Calculated properties

[mBEEF] Ga4PSb3 [P-43m], ε = -4.5% along [111], all other strain components zero: DOS within ~0.2 eV of E_F = 0.013 states/eV per atom, strain energy = 32.88 meV atom⁻¹, uniaxial stress (tension positive) = -6.498 GPa